{"formula": "LaRhSn3", "sg": "I4mm", "xc": "revTPSS", "ΔEf [eV atom⁻¹]": -0.73}